Calculations on the (101) surface of V5Ir4Pt (P4/mmm) (10.7 Å film) with optB88-vdW yield a work function Φ of 4.53 eV. With DFT (LDA), we obtain for the (11-20) surface of Ir2Cu3Al3 (P3m1) (10.4 Å film) a work function Φ of 4.71 eV.